How well do first-principles methods describe CdGeAs2 (I-42d)?

Lattice thermal conductivity at 300 K
- calculated, Boltzmann equation in PET-MAD, on a structure that the potential relaxed and DFT didn't, by the Boltzmann equation in a learned potential: 8.31 W/(m K)
- lab: 4.18 W/(m K) (thermal conductivity)
- lab: 4.8 W/(m K) (thermal conductivity)
- lab: 4 W/(m K) (thermal conductivity, chalcopyrite)